{"formula": "free-standing (101) slab of polar orthorhombic (Pca21) ZrO₂ with 8 cation layers", "case": "polar axis: c, adsorbed HF: 3 per face, cell area: 37 Å²", "xc": "r2SCAN+rVV10", "remark": "not checked against measurements; it may have no barrier to the lower form; only metastable", "mean cation Bader charge in cation layer 7 (counted from the polarization's positive face) [e]": 2.71, "mean cation Bader charge in cation layer 8 (counted from the polarization's positive face) [e]": 2.73}
{"formula": "the gas-phase ligand exchange MoO2I2 + SiH3N(CH3)2 → MoO2(N(CH3)2)I + SiH3I", "xc": "transition-state theory with Eckart tunneling on PBE0-D3(BJ)//ωB97X-D3(BJ)", "remark": "not checked against measurements", "log10 of the rate constant in cm³ molecule⁻¹ s⁻¹ (100 °C, high-pressure limit)": -21.2, "log10 of the rate constant in cm³ molecule⁻¹ s⁻¹ (200 °C, high-pressure limit)": -20.1, "log10 of the rate constant in cm³ molecule⁻¹ s⁻¹ (300 °C, high-pressure limit)": -19.4, "log10 of the rate constant in cm³ molecule⁻¹ s⁻¹ (400 °C, high-pressure limit)": -18.9}
{"formula": "Sr-substituted polar orthorhombic ZrO₂ with Sr on 3.12% of cation sites and 1.56% of the O sites vacant to compensate it", "case": "in-plane cell vectors of the polar phase's (111) plane scaled by +2% biaxial strain, own orientation of lowest energy, one special quasi-random Zr₃₁SrO₆₃ cell", "xc": "DFT (LDA)", "remark": "not checked against measurements", "energy relative to the polar Pca21 film [meV per formula unit]": 0.0}
{"formula": "ZrF₄(100) in the β phase", "case": "ligand transfer F* + HI → I* + HF, which hands I to a top Zr atom (originally bonded to 6 F), periodic surface cell, 1.54 nm² in area", "xc": "r2SCAN+rVV10", "Bader charge of the reacting Zr atom at the transition state [e]": 2.84, "Bader charge of the reacting F atom at the transition state [e]": -0.69, "Bader charge of the reacting H atom at the transition state [e]": 0.34, "Bader charge of the reacting I atom at the transition state [e]": -0.25}
{"formula": "conversion of aqueous [Co(H₂O)₆]²⁺ to [Co(C₃H₆NO₃)(H₂O)₄]⁺ with uptake of one C₃H₆NO₃⁻ and loss of 2 H₂O", "case": "ligand, in any protonation state: L-serinate", "xc": "r2SCAN-D4/SMD//B3LYP-D4 with 12 explicit outer waters", "remark": "the same calculation in ωB97M-V/SMD missed its lab check; the method's mean absolute error on like measurements is 1.9 log units", "log10 of the binding constant at 25 °C": 10.2}
{"formula": "monoclinic HfO₂", "sg": "P2₁/c, #14", "case": "Y_{Hf}-Vac_{O} associate, charge 0, spin 1/2, on the O site with 3 Hf at a mean 2.08 Å, about C1 symmetry, nucleus: O with 2 Hf at 2.02 to 2.04 Å and 1 Y at 2.23 Å, 3.68 Å from the atom with the most spin", "xc": "r2SCAN on HSE06 geometries", "quadrupole coupling eQVzz/h of ¹⁷O [MHz]": 1.40, "net spin on the atom (in its Voronoi cell) [electrons]": 0.029}
{"formula": "amorphous oxide of Ga and Zn in the atomic ratio 1:2", "case": "metal with a share of the trapped electrons at an O vacancy (charge 0)", "xc": "LAK ΔSCF on r2SCAN geometries", "remark": "not checked against measurements; a learned potential made the glass; some sites include a lasting rearrangement of the glass", "core-level Ga 2p binding-energy shift (relative to its element's mean in the defect-free film, mean over 9 sites where that is Ga) [eV]": -0.21, "core-level Ga 2p binding-energy shift (relative to its element's mean in the defect-free film, lowest of 9 sites where that is Ga) [eV]": -0.49, "core-level Ga 2p binding-energy shift (relative to its element's mean in the defect-free film, highest of 9 sites where that is Ga) [eV]": 0.09, "scatter (1σ) of the core-level Ga 2p binding-energy shift (over 9 sites where that is Ga) [eV]": 0.19}
{"formula": "dissociation of GaCl(NH₂)₂ into Ga(NH₂)₂ and Cl in the gas phase", "xc": "PBE0-D3(BJ)//ωB97X-D3(BJ)", "remark": "not checked against measurements", "bond dissociation energy at 0 K [eV]": 4.51}
{"formula": "4H-SiC", "case": "Cl_{C}, 4H phase, 1×10²⁰ cm⁻³ defects on C h sites, charge state +3, without free-carrier scattering", "xc": "r2SCAN + T-matrix and Boltzmann transport", "remark": "this method missed its lab check on dopants that give free carriers; the defect's scattering is probably a little low", "mean phonon-defect scattering rate from the force-constant change alone (2 THz) [ns⁻¹]": 0.13, "mean phonon-defect scattering rate from the force-constant change alone (3 THz) [ns⁻¹]": 0.71, "mean phonon-defect scattering rate from the force-constant change alone (4 THz) [ns⁻¹]": 2.5, "mean phonon-defect scattering rate from the force-constant change alone (6 THz) [ns⁻¹]": 24, "mean phonon-defect scattering rate from the force-constant change alone (8 THz) [ns⁻¹]": 150, "mean phonon-defect scattering rate from the force-constant change alone (12 THz) [ns⁻¹]": 92}
{"formula": "bare Ir(111)", "case": "etch step SF6(g) → 3 F (each on 1 Ir) + SF3 (near the surface, with no covalent bond to it), where the SF3 is held as a cation (SF6 breaking its S-F bond), 1.02 nm² cell", "xc": "RPBE//r2SCAN+rVV10", "remark": "not checked against measurements", "adsorption energy before reaction (negative if bound) [eV]": 0.19, "reaction energy (from the separated reactants to the product) [eV]": -0.61}
{"formula": "clean (110)-oriented InP surface", "case": "reaction As (adatom) + P (top layer) → As (top layer) + P (adatom) (an adatom's exchange into the top layer), slab model with a 1.47 nm² lateral cell", "xc": "RPBE//r2SCAN+rVV10", "remark": "not checked against measurements", "reaction energy [eV]": 0.34, "reaction energy (to the product, at the best site found) [eV]": 0.01}
{"formula": "conversion of [Sb(OH)₃] to [Sb(C₃H₂O₄)(OH)(H₂O)] in water with uptake of C₃H₄O₄ and release of H₂O", "case": "ligand, in any protonation state: malonate", "xc": "DLPNO-CCSD(T)/CBS//B3LYP-D4 plus ωB97M-V/SMD solvation with no outer waters", "remark": "not checked against measurements, and ωB97M-V/SMD's mean absolute error on binding constants is 8.1 log units", "log10 of the equilibrium constant at 25 °C": -0.7}
{"formula": "Si-I", "case": "Fᵢ-Oᵢ associate, q = +1", "xc": "DFT (r2SCAN)", "remark": "such values missed their lab check; one k-point can split like atoms by about 0.3 eV; the frozen core may make Si's shifts 10 to 20% too large", "initial-state Si 2p binding-energy shift from the perfect crystal (one atom 1.2 Å from the defect's centre) [eV]": 1.71, "initial-state Si 2p binding-energy shift from the perfect crystal (one atom 2.3 Å from the defect's centre) [eV]": 1.48, "initial-state Si 2p binding-energy shift from the perfect crystal (mean over 2 atoms 2.9 Å from the defect's centre, the lower in value of 2 sorts there) [eV]": 0.18, "initial-state Si 2p binding-energy shift from the perfect crystal (one atom 2.9 Å from the defect's centre, the higher in value of 2 sorts there) [eV]": 0.72, "initial-state Si 2p binding-energy shift from the perfect crystal (mean over 2 atoms 3.4 Å from the defect's centre) [eV]": 0.40, "initial-state Si 2p binding-energy shift from the perfect crystal (one atom 3.8 Å from the defect's centre) [eV]": 0.25}
{"formula": "wurtzite ZnO", "sg": "P63mc", "case": "F on O's site next to N on O's site, charge 0, Cs symmetry, local vibrational mode: the 2nd highest of 4", "xc": "PBEsol at r2SCAN's lattice", "remark": "its lab check passed, but had no case like this", "harmonic wavenumber (72-site cell, one k-point) [cm-1]": 637}
{"formula": "zinc-blende Si₀.₅Ge₀.₅", "case": "Cuᵢ, an ordered alloy, charge 0, spin 1/2, about Td symmetry, nucleus: Cu with 4 Si at 2.45 Å and 6 Ge at 2.80 to 2.81 Å, part of the defect and with the most spin", "xc": "r2SCAN on HSE06 geometries", "remark": "not checked against measurements; probably depends on the cell's size", "quadrupole coupling eQVzz/h of ⁶³Cu [MHz]": 0.00}
{"formula": "the reaction SiHCl3* → SiHCl2* + Cl* on Si-terminated MnP-type RhSi(011) (axes b < a < c)", "xc": "rev-vdW-DF2", "remark": "not checked against measurements", "reaction energy (each species adsorbed separately) [eV]": -1.49}
{"formula": "beta-Si₃N₄", "sg": "P6₃/m, #176", "case": "Al_{Si}-C_{N} associate, charge 0, on the N site with 3 Si at 1.73 Å, atom: N with 2 Si at 1.66 to 1.68 Å and 1 Al at 1.82 Å, 1.8 Å from the defect", "xc": "PBEsol ΔSCF on r2SCAN geometries", "remark": "such values missed their lab check", "core-level N 1s binding-energy shift (relative to the same site in the perfect crystal) [eV]": -0.94, "core-level N 1s binding-energy shift (relative to the mean over N's sites in the perfect crystal) [eV]": -0.84}
{"formula": "intermediate in the aqueous oxidation of the Si-Si bond of SiF2-Si on an edge of a ten-atom cage cut from silicon and capped with H, as on a (100) face (a cluster model of silicon) by HO2⁻", "case": "3 further explicit waters, etchant at 1 mol/L, multistep oxidation; at this point: adduct", "xc": "ωB97M-V/SMD//B3LYP-D4", "Si-Si Wiberg bond order (bond to the leaving group)": 0.88, "intrinsic atomic orbital charge on the central Si [e]": 1.25, "intrinsic atomic orbital charge on the leaving Si [e]": -0.04, "Si-O Wiberg bond order (new bond)": 0.52}
{"formula": "cyclo[C(CH₂CH₃)CH₂CH₂CH₂CH] on Ni-terminated δ-Ni₂Si(100) (axes b < a < c)", "xc": "rev-vdW-DF2", "remark": "this method missed its lab check on binding energies", "harmonic free energy of adsorption at 10 Pa (200 °C) [eV]": -0.25, "harmonic free energy of adsorption at 10 Pa (300 °C) [eV]": 0.04, "harmonic free energy of adsorption at 10 Pa (400 °C) [eV]": 0.32}
{"formula": "amorphous InGaZnO_x (In/Ga/Zn molar ratio 1/1/2)", "case": "O atom (bonded to 2 Ga and 1 Zn; 3.57 Å from the defect) at an O vacancy (charge 0; the missing O was bonded to 1 In and 2 Ga; nearest metals Ga at 1.5 Å, Ga at 1.6 Å, In at 2.3 Å, Zn at 3.1 Å and Ga at 3.4 Å)", "xc": "LAK on r2SCAN geometries", "remark": "such values missed their lab check; a learned potential made the glass", "quadrupole coupling C_Q of ¹⁷O [MHz]": 4.35}
{"formula": "the gas-phase dissociative electron attachment e⁻ + TiCl(OH)3 → TiCl(OH)2 + OH⁻", "xc": "CCSD(T)//ωB97X-D3(BJ)", "remark": "not checked against measurements; some of this molecule's thresholds have a large triples correction", "thermochemical threshold energy at 0 K [eV]": 2.76}
{"formula": "3L-MoS₂ with AbA/BaB/AbA stacking order", "case": "stacking listed bottom to top, anions in uppercase", "xc": "r2SCAN+rVV10", "spacing between the facing atomic planes of layers 1 and 2 (from the bottom) [Å]": 3.118, "spacing between the facing atomic planes of layers 2 and 3 (from the bottom) [Å]": 3.118}
{"formula": "amorphous oxide of In and Ga in the atomic ratio 1:2", "case": "Ga atom (bonded to 5 O and 1 H; to 5 O without the defect; 2.08 Å from the defect) at interstitial H (charge -1; as H on metal; nearest metals Ga at 1.5 Å, Ga at 2.1 Å, In at 2.8 Å, Ga at 2.8 Å and In at 2.9 Å)", "xc": "LAK on r2SCAN geometries", "remark": "such values missed their lab check; a learned potential made the glass; usually not the lowest form at this charge", "quadrupole coupling C_Q of ⁷¹Ga [MHz]": 20.1}
{"formula": "adsorbed Cl atom on the bare (10-10) surface of GaN", "case": "coverage of 1.01 × 10¹⁴ cm⁻²", "xc": "HSE06-D3//r2SCAN+rVV10", "remark": "not checked against measurements", "adsorption energy (negative if bound) [eV]": -2.87, "adsorption energy (against half a free Cl2 molecule) [eV]": -1.55}